transition-state theory on rev-vdW-DF2//r²SCAN+rVV10 gives the reaction Si(NCO)4 → Si(NCO)3* + NCO* at a full inhibitor layer of (dimethylamino)trimethylsilane (bound by SiMe3(NMe2) → SiC5H14N* + ½ H2; 1.9 per nm²), less one molecule per cell, on bare Ru(0001) (1.57 nm² cell, gas at 10 Pa) (remark: not checked against measurements; an unconfirmed saddle; the product can fall back, so it assumes a further step that takes 1 s; with estimated vibrations) a log10 of the site-normalised net rate (s⁻¹) at 150 °C, parallel reactions not considered of -12.3, a log10 of the site-normalised net rate (s⁻¹) at 250 °C, parallel reactions not considered of -9.6 and a log10 of the site-normalised net rate (s⁻¹) at 350 °C, parallel reactions not considered of -7.8.